Task: estimate the PET-OMat-S (machine-learned potential) result for ordered Al1.25In0.75NP (#8).
Answer: arithmetic mean of the Voigt and Reuss shear moduli 52.77 GPa, E_VRH 135.0 GPa, highest Γ-point phonon frequency of the simulation cell 569.8 1/cm and ΔH_mix relative to In2NP (Pmc21) and Al2NP (Pmc21) 80.10 meV atom⁻¹

Q: What does PBE give for ordered NaTa0.5Nb0.5O3 (#146)?
A: The arithmetic mean of the Voigt and Reuss shear moduli is 38.32 GPa, the E_VRH is 98.81 GPa, the highest Γ-point phonon frequency of the simulation cell is 766.4 1/cm, the ΔH_mix relative to NaNbO3 (R-3) and NaTaO3 (R-3) is 1.280 meV atom⁻¹, the Poisson's ratio (Voigt–Reuss–Hill average) is 0.289 and the aggregate compressional wave velocity VP is 4.992 km/s.

Q: What does GFN1-xTB (tight binding) give for SnSi5 (#12)?
A: The arithmetic mean of the Voigt and Reuss shear moduli is 39.57 GPa, the E_VRH is 102.0 GPa, the Poisson's ratio (Voigt–Reuss–Hill average) is 0.290 and the calculated Vickers hardness (empirical relation) is 5.974 GPa.

Q: What does MACE-MPA-0 (machine-learned potential) give for VCo2NiSi2 (#11)?
A: The arithmetic mean of the Voigt and Reuss shear moduli is 72.79 GPa, the E_VRH is 194.2 GPa, the Poisson's ratio (Voigt–Reuss–Hill average) is 0.334, the aggregate compressional wave velocity VP is 6.544 km/s, the aggregate shear-wave velocity VS is 3.266 km/s and the Debye temperature derived from elastic moduli is 483.2 K.